First-principles data

In1 N3 O9 in #9, neutral vacancy on the N sublattice, under N-rich growth conditions, 4a site at x = 0.43, y = 0.44, z = 0.7
functional: r²SCAN
formation energy: 2.19 eV

Ge1 Sc2 Te4 in #12, Mg replacing Sc, growth conditions most conducive to defect formation
functional: r²SCAN+rVV10 with HSE06 band edges
defect formation energy ΔHD,q (q = 0, EF = EV): 0.41 eV
defect formation energy ΔHD,q (q = -1, EF = EV): 0.41 eV

Be1 O1 in #186, Ca hopping between interstitial positions, wurtzite, q=+2
functional: HSE
remark: r2SCAN's barrier changed by +0.30 eV from the smaller supercell to the larger, so it may not be converged in the cell's size
E_mig within the (0 0 1) plane: 1.98 eV

Cl2 I1 Ti1 in #2
functional: HSE
calculated Eg (monolayer): 2.55 eV

Al2 As4 Eu3(001) slab in #15, terminated by Eu over Al
functional: r²SCAN+rVV10
work function: 2.36 eV

B4C in Cm, Cl on C's site, site 2a at 0.57 0 0.92
functional: r²SCAN with HSE06 band edges
remark: further charges may be stable
(-2/0) level relative to the valence band maximum: 3.15 eV
(-2/0) level's depth below the conduction band minimum: 0.65 eV

B4 Ba2 O11 Sc2 in #15, vacancy on the B sublattice, 8f site at (0.05, 0.33, 0.91)
functional: HSE
(-3/-1) level relative to the valence band maximum: 2.81 eV
(-3/-1) level's depth below the conduction band minimum: 2.51 eV

luzonite Ga0.75Al0.25As, Mg replacing Al, growth conditions most conducive to defect formation
functional: r²SCAN with HSE06 band edges
formation energy ΔEf with the Fermi level at the center of the bandgap: 0.37 eV

wurtzite GaN in #186, interstitial Cr
functional: HSE
remark: further charges may be stable
free-to-bound emission linewidth at 300 K (electron capture in charge state +3): 0.58 eV

ordered Hg0.5Zn0.5Se in #33, Pm replacing Hg, growth conditions most conducive to defect formation
functional: r²SCAN+rVV10 with HSE06 band edges
defect formation energy ΔHD,q (q = +1, EF = EV): 0.42 eV
defect formation energy ΔHD,q (q = 0, EF = EV): 1.49 eV

ordered PbZr0.5Ti0.5O3(110) slab in #99, terminated by half a layer of Pb2O2 over ZrTiO4
functional: r²SCAN
out-of-plane displacement of outer lead atoms (positive away from the slab centre): -0.09 Å
out-of-plane displacement of outer oxygen atoms (positive away from the slab centre): 0.04 Å

Ba(N3)2 in P21/m, (101) surface, ending in 2 N over N, from the bulk band edges
functional: HSE
electron affinity χ: 2.32 eV

α-AgF2 in Pbca, (100) surface, ending in half a plane of Ag over F, from the bulk band edges
functional: HSE
E_vac − E_VBM: 8.52 eV

Br3 Cu3 P4 S3 in #62, Te replacing Br, defect on 8d at 0.2, 0.05, 0.84, atomic chemical potentials from the phases the material would decompose to
functional: r²SCAN with HSE06 band edges
defect formation energy ΔHD,q (q = +1, EF = EV): 0.63 eV
defect formation energy ΔHD,q (q = 0, EF = EV): 1.02 eV
defect formation energy ΔHD,q (q = -1, EF = EV): 2.43 eV

L21 YAu2In(110) slab, terminated by YAu2In over YAu2In
functional: r²SCAN
out-of-plane displacement of outer gold atoms (positive away from the slab centre): 0.01 Å
out-of-plane displacement of outer yttrium atoms (positive away from the slab centre): -0.03 Å
out-of-plane displacement of outer indium atoms (positive away from the slab centre): 0.07 Å

MgCdO2 in R-3m, Al on Mg's site, in the growth that favours it most
functional: r²SCAN with HSE06 band edges
formation energy ΔEf with the Fermi level at the center of the bandgap: -0.58 eV